Computed values

Within r2SCAN, trigonal potassium lithium manganese hydride K2LiMnH6 (No. 164) is found to have a TCW of 0.32 K.
Within r2SCAN+U, rhombohedral Ba2La2MnW2O12 (No. 166) is found to have a TCW of -22 K.
monoclinic SrFeOS (No. 11) was studied in r2SCAN, where its TCW equals -230 K.
Within r2SCAN, SrGd2Al2O7 (I4/mmm) is found to have a TCW of -13 K.
Within r2SCAN, trigonal intermetallic Sc3Mg2In (No. 164) is found to have a TCW of 16 K.
triclinic iron vanadium oxide FeV4O12 (No. 1) was studied in r2SCAN+U, where its TCW equals -1.8 K.
Within r2SCAN+U, monoclinic Mg3FeSi2O8 (No. 14) is found to have a TCW of -2.7 K.
Within r2SCAN, post-perovskite calcium iridate is found to have a TCW of 199 K.
Within r2SCAN+U, monoclinic potassium chromium tin fluoride K2CrSnF6 (No. 12) is found to have a TCW of -4.0 K.
Within r2SCAN+U, Ba2ScWO6 (C2/m) is found to have a TCW of -64 K.
triclinic potassium thallium titanium bromide KTl2TiBr6 (No. 2) was studied in r2SCAN+U+rVV10, where its TCW equals 0.050 K.
Within r2SCAN+U+rVV10, orthorhombic sodium iron chloride Na5FeCl8 (No. 65) is found to have a TCW of -4.1 K.
Cu3V2F12·12H2O (P-1) was studied in r2SCAN+U, where its TCW equals -3.5 K.
Within r2SCAN+rVV10, KMnPaSe4 (P21/m) (remark: Some of its fitted couplings may be false, so none of these values can be relied on) is found to have a TCW of -1.4 K.
PbGd2Br2 (P-3m1) was studied in r2SCAN+rVV10, where its TCW equals -99 K.
Within r2SCAN, rhombohedral cesium manganese iodide Cs3Mn2I8 (No. 166) is found to have a TCW of 163 K.
CrPO4 (P-1) was studied in r2SCAN+U, where its TCW equals 14 K.
Within r2SCAN+U+rVV10, triclinic W2OF8 (No. 1) is found to have a TCW of -233 K.
Within r2SCAN+U+rVV10, monoclinic NiH2I2 (No. 12) is found to have a TCW of 51 K.
monoclinic Cu3(SeO3)2Br2 (No. 12) was studied in r2SCAN+U+rVV10, where its TCW equals -302 K.
Within r2SCAN+U, α-PbNi(SeO3)2 is found to have a TCW of -23 K.
triclinic C12H18Fe3N4O18 (No. 2) was studied in r2SCAN+U+rVV10, where its TCW equals -7.4 K.
monoclinic lead manganese tin chloride Pb2MnSnCl8 (No. 10) was studied in r2SCAN+U+rVV10, where its TCW equals -4.9 K.
monoclinic rubidium calcium cobalt bromide RbCaCoBr5 (No. 15) was studied in r2SCAN+U+rVV10, where its TCW equals -2.2 K.
Within r2SCAN, orthorhombic silver palladium platinum oxide AgPdPt2O6 (No. 65) is found to have a TCW of 102 K.
Within r2SCAN+U, monoclinic cesium sodium cobalt fluoride Cs2NaCoF6 (No. 12) is found to have a TCW of -0.93 K.
Within r2SCAN, stannite Cu2MnSnSe4 (I-42m) is found to have a TCW of -55 K.
Within r2SCAN+U+rVV10, hexagonal rubidium vanadium bromide Rb3V2Br9 (No. 194) is found to have a TCW of 3.7 K.
Within r2SCAN+U, trigonal zinc manganese tin fluoride ZnMnSnF6 (No. 163) is found to have a TCW of 0.35 K.
rhombohedral GeV(BO3)2 (No. 148) was studied in r2SCAN+U, where its TCW equals -21 K.
Within r2SCAN+U, triclinic iron gallium tin oxide FeGa2SnO6 (No. 1) is found to have a TCW of 0.64 K.
monoclinic calcium silver gallium fluoride CaAg2GaF8 (No. 10) was studied in r2SCAN, where its TCW equals 325 K.